DFT results

* Co4AsP3O4 (space group Cm, no. 8): r²SCAN average nearest-neighbor distance at the 4-coordinate O site 2.029 Å